Formula	Symmetry	Theory	Magnetization M [μB per atom]
W$_{2}$N$_{3}$ (ditungsten trinitride)	Cm	r²SCAN	0.0